First-principles data

With r2SCAN, we obtain for Na2RbRhCl6 (R3) an atomic volume of 27.1 A^3/atom.